Simulation summary

Formula & Space group & System & Method & Remark & Result \\
\hline
SnGeSi$_4$ & P3m1, no. 156 & -1.5% uniaxial strain parallel to [1$\bar{1}$00] & LDA & - & strain energy 2.108 meV/atom; applied uniaxial stress (σ > 0 for tension) -1.922 GPa \\
C & Fd$\bar{3}$m, no. 227 & -1% biaxial strain parallel to (001) & LCBOP (force field) & - & strain energy 4.166 meV/atom; average in-plane stress (σ$_{xx}$ + σ$_{yy}$)/2 (tensile > 0) -11.90 GPa \\
LiCa$_3$MgB$_3$N$_6$ & R$\bar{3}$m, no. 166 & +2.4% biaxial strain parallel to (0001) & PBEsol & - & strain energy 8.589 meV/atom; average in-plane stress (σ$_{xx}$ + σ$_{yy}$)/2 (tensile > 0) 4.680 GPa \\
Fe3Co2Mn & P4/mmm & -3% biaxial strain in the (001) plane, other dimensions held & MEAM (force field) & - & strain energy 28.95 meV/atom; average in-plane stress (σ$_{xx}$ + σ$_{yy}$)/2 (tensile > 0) -14.12 GPa \\
IrCo$_2$NiAl$_4$ & Pmmm, no. 47 & -2.25% (001) biaxial strain, out-of-plane dimension fixed & r2SCAN & doubtful & strain energy 18.17 meV/atom; average in-plane stress (σ$_{xx}$ + σ$_{yy}$)/2 (tensile > 0) -11.21 GPa \\
ZnTe & F-43m & +0.8% uniaxial strain along [001] & PET-OMAD-S (machine-learned potential) & - & strain energy 0.268 meV/atom; applied uniaxial stress (σ > 0 for tension) 0.362 GPa \\
As$_4$P$_3$Br$_3$ & - & isolated sheet, -2.4% uniaxial strain along the shortest lattice vector & PET-OMat-S (machine-learned potential) & - & strain energy 3.719 meV/atom; in-plane uniaxial stress (+ tensile, − compressive) -1.122 N/m \\
SnPtSe4 & - & sheet, -1.2% biaxial strain in its plane & PBE & - & strain energy 3.272 meV/atom; average in-plane stress (tensile positive) -1.052 N/m \\
InAs & - & -4.5% (001) biaxial strain, out-of-plane dimension fixed & PBEsol & - & strain energy 49.19 meV/atom; average in-plane stress (σ$_{xx}$ + σ$_{yy}$)/2 (tensile > 0) -6.847 GPa \\
Mo3Se5S & - & sheet, +0.75% biaxial strain in its plane & PBE & - & strain energy 1.249 meV/atom; average in-plane stress (tensile positive) 1.006 N/m \\
CrAsSe$_4$ & - & isolated sheet, +3% equibiaxial in-plane strain & SevenNet-0 (machine-learned potential) & - & strain energy 9.260 meV/atom; average in-plane stress (tensile positive) 1.230 N/m \\
TaSbV2O10 & P4 & +1.6% biaxial strain in the (001) plane, other dimensions held & PET-OMat-S+D3(BJ) (machine-learned potential) & - & strain energy 2.653 meV/atom; average in-plane stress (σ$_{xx}$ + σ$_{yy}$)/2 (tensile > 0) 2.250 GPa \\
Ba2FeNbO6 & P4/mmm & +3% biaxial strain in the (001) plane, other dimensions held & PET-OMat-S (machine-learned potential) & not the ground state & strain energy 25.72 meV/atom; average in-plane stress (σ$_{xx}$ + σ$_{yy}$)/2 (tensile > 0) 9.065 GPa \\
InP & - & +0.5% biaxial strain parallel to (001) & PBE & - & strain energy 0.341 meV/atom; average in-plane stress (σ$_{xx}$ + σ$_{yy}$)/2 (tensile > 0) 0.413 GPa \\
ordered Mg$_{0.4}$Zn$_{0.6}$O & Imm2, no. 44 & +3% (010) biaxial strain, out-of-plane dimension fixed & SevenNet-0 (machine-learned potential) & - & strain energy 18.75 meV/atom; average in-plane stress (σ$_{xx}$ + σ$_{yy}$)/2 (tensile > 0) 7.661 GPa \\
Nb$_2$CN & Pmmm, no. 47 & +2.25% [010] uniaxial strain, lateral dimensions fixed & MACE-MPA-0 (machine-learned potential) & - & strain energy 6.890 meV/atom; applied uniaxial stress (σ > 0 for tension) 8.414 GPa \\
Sr$_2$NbTiO$_6$ & P4/mmm, no. 123 & shear strain of +6.75% between the [110] and [001] directions & PET-OMat-S (machine-learned potential) & - & strain energy 14.62 meV/atom; shear stress component 5.348 GPa \\
Mn$_3$Sn & P6$_3$/mmc, no. 194 & +1.6% biaxial strain parallel to (0001) & PET-OMat-S (machine-learned potential) & - & strain energy 5.680 meV/atom; average in-plane stress (σ$_{xx}$ + σ$_{yy}$)/2 (tensile > 0) 3.939 GPa \\
HfWCoSi$_2$ & I$\bar{4}$m2, no. 119 & -1.5% biaxial strain parallel to (001) & PET-OMat-S (machine-learned potential) & - & strain energy 4.810 meV/atom; average in-plane stress (σ$_{xx}$ + σ$_{yy}$)/2 (tensile > 0) -3.572 GPa \\
InGa$_2$AlO$_6$ & Cm, no. 8 & -3% uniaxial strain parallel to [100] & PBE & - & strain energy 4.497 meV/atom; applied uniaxial stress (σ > 0 for tension) -3.904 GPa \\
Mo$_2$Pt$_4$NiSi$_5$ & Pm, no. 6 & +2% uniaxial strain parallel to [001] & PET-OMat-S (machine-learned potential) & - & strain energy 3.244 meV/atom; applied uniaxial stress (σ > 0 for tension) 3.357 GPa \\
Sc$_2$AlN$_3$ & P$\bar{3}$m1, no. 164 & +2% [11$\bar{2}$0] uniaxial strain, lateral dimensions fixed & PBEsol & - & strain energy 5.320 meV/atom; applied uniaxial stress (σ > 0 for tension) 8.438 GPa \\
InAlPAs & Pmm2 & +2.4% biaxial strain in the (001) plane, other dimensions held & PET-MAD-S 1.6+D3(BJ) (machine-learned potential) & - & strain energy 12.60 meV/atom; average in-plane stress (σ$_{xx}$ + σ$_{yy}$)/2 (tensile > 0) 3.361 GPa \\
SnGe3O8 & C2/m & +1% uniaxial strain along [001] & rigid-ion Morse (force field) & - & strain energy 0.901 meV/atom; applied uniaxial stress (σ > 0 for tension) 2.925 GPa \\